DFT results

Formula; Space group; Case; Theory; Minimum In–In nearest-neighbor distance [Å]; Shortest In–Ti distance [Å]; Shortest In–Si distance [Å]; Minimum Ti–Ti nearest-neighbor distance [Å]; Shortest Ti–Si distance [Å]; Minimum Si–Si nearest-neighbor distance [Å]
titanium disilicide; No. 70; indium atoms randomly occupying silicon lattice sites, 18% of Si sites, equivalent to 11.9 per 100 total lattice sites; GGA-PBEsol; 2.70; 2.61; 2.59; 2.91; 2.46; 2.42